{"compound": "Mg6PdAg2", "space_group": "P-3m1, No. 164", "method": "r²SCAN", "electronic density of states at the Fermi level N(EF) [per eV per atom]": 0.30}
{"compound": "Pt2Ge3", "space_group": "R-3c, No. 167", "method": "r²SCAN", "electronic density of states at the Fermi level N(EF) [per eV per atom]": 0.26}
{"compound": "Ca3Pd7Au2", "space_group": "R-3m, No. 166", "method": "r²SCAN", "electronic density of states at the Fermi level N(EF) [per eV per atom]": 0.46}
{"compound": "Ag3Zn2", "space_group": "C2/c", "method": "r²SCAN", "electronic density of states at the Fermi level N(EF) [per eV per atom]": 0.26}
{"compound": "Cu2ScTe3", "space_group": "P21/m", "method": "r2SCAN+rVV10", "electronic density of states at the Fermi level N(EF) [per eV per atom]": 0.34}
{"compound": "Ba5InGe2", "space_group": "I4/mcm, No. 140", "method": "r²SCAN", "electronic density of states at the Fermi level N(EF) [per eV per atom]": 0.42}
{"compound": "Ag2Au3Ga", "space_group": "C2/c, No. 15", "method": "r²SCAN", "electronic density of states at the Fermi level N(EF) [per eV per atom]": 0.28}
{"compound": "Co4Ge5", "space_group": "P-4c2, No. 116", "method": "r²SCAN", "electronic density of states at the Fermi level N(EF) [per eV per atom]": 0.065}
{"compound": "BaAgSn", "space_group": "P6_3/mmc, No. 194", "method": "r²SCAN", "electronic density of states at the Fermi level N(EF) [per eV per atom]": 1.01}
{"compound": "LaTi2Zn9", "space_group": "R-3m, No. 166", "method": "r²SCAN", "electronic density of states at the Fermi level N(EF) [per eV per atom]": 0.36}
{"compound": "La3YCo2", "space_group": "C2/m, No. 12", "method": "r²SCAN", "electronic density of states at the Fermi level N(EF) [per eV per atom]": 0.95}
{"compound": "HfMn", "space_group": "Fd-3m", "method": "r²SCAN", "electronic density of states at the Fermi level N(EF) [per eV per atom]": 0.72}
{"compound": "LaY3Mg2", "space_group": "P4/mmm", "method": "r²SCAN", "electronic density of states at the Fermi level N(EF) [per eV per atom]": 1.01}
{"compound": "Ti2RhGe2", "space_group": "C2/m, No. 12", "method": "r²SCAN", "electronic density of states at the Fermi level N(EF) [per eV per atom]": 0.69}
{"compound": "Sr2Ni4GeP3", "space_group": "P-4m2", "method": "r²SCAN", "electronic density of states at the Fermi level N(EF) [per eV per atom]": 0.57}
{"compound": "Ni3Cu3Zn2B", "space_group": "P-62m, No. 189", "method": "r²SCAN", "electronic density of states at the Fermi level N(EF) [per eV per atom]": 0.39}